DFT results

Formula & Symmetry & Functional & Remark & B/G & Compressional wave velocity [km/s] & Transverse elastic wave velocity v$_{t}$ [km/s] & v$_{m}$ [km/s] & Debye temperature (Θ$_{D}$) [K] & κ$_{min}$ [W m⁻¹ K⁻¹] & measured \\
\hline
Ge3 I5 La6 & #12 & r2SCAN+rVV10 & metallic, and in good metals electrons carry most of the heat & 1.71 & 3.21 & 1.84 & 2.04 & 184 & 0.35 & - \\
trigonal K$_{3}$Na(SeO$_{4}$)$_{2}$ & - & DFT-r2SCAN & - & 1.64 & 4.40 & 2.55 & 2.83 & 336 & 0.84 & - \\
Ba1 Ca1 Sn6 & #187 & DFT-r2SCAN & metallic, and in good metals electrons carry most of the heat & 2.80 & 2.90 & 1.43 & 1.60 & 154 & 0.33 & - \\
Au1 Ge3 Te4 & #38 & r2SCAN+rVV10 & metallic, and in good metals electrons carry most of the heat & 2.58 & 3.41 & 1.72 & 1.93 & 196 & 0.45 & - \\
B1 Ba1 Li1 S3 & #14 & DFT-r2SCAN & - & 2.01 & 4.41 & 2.41 & 2.69 & 287 & 0.66 & - \\
LaAuIn4 & Cmcm & DFT-r2SCAN & metallic, and in good metals electrons carry most of the heat & 3.07 & 3.27 & 1.56 & 1.75 & 178 & 0.41 & - \\
Ag1 Ba1 Sc1 Te3 & #11 & r2SCAN+rVV10 & - & 1.99 & 3.28 & 1.80 & 2.00 & 190 & 0.39 & - \\
Bi1 La4 Sn1 Te2 & #10 & r2SCAN+rVV10 & metallic, and in good metals electrons carry most of the heat & 1.79 & 3.75 & 2.12 & 2.36 & 215 & 0.42 & - \\
In3 Sn1 Y2 & #25 & DFT-r2SCAN & metallic, and in good metals electrons carry most of the heat & 3.35 & 3.53 & 1.63 & 1.84 & 186 & 0.44 & - \\
C$_{9}$H$_{13}$N$_{5}$S$_{2}$ & #2 & r2SCAN+rVV10 & - & 2.25 & 3.88 & 2.05 & 2.29 & 323 & 1.0 & - \\
Co1 Mg6 O8 & #225 & r2SCAN+U & - & 1.35 & 8.95 & 5.46 & 6.03 & 843 & 2.4 & - \\
Co1 Mg6 O8 Zn1 & #123 & r2SCAN+U & - & 1.45 & 8.70 & 5.21 & 5.76 & 813 & 2.4 & - \\
Ba1 Si2 Sr3 & #26 & DFT-r2SCAN & - & 1.70 & 3.83 & 2.20 & 2.44 & 223 & 0.43 & - \\
In1 S1 Sb1 & #8 & r2SCAN+rVV10 & - & 1.71 & 3.40 & 1.95 & 2.17 & 213 & 0.44 & - \\
Bi1 Cr1 O3 & #161 & r2SCAN+U & - & 1.80 & 5.30 & 2.99 & 3.33 & 433 & 1.2 & - \\
Fe1 Se2 & #205 & DFT-r2SCAN & - & 1.15 & 6.02 & 3.83 & 4.21 & 497 & 1.2 & Fe1 Se2 (Pnnm): Debye temperature 366 K (calorimetric) \\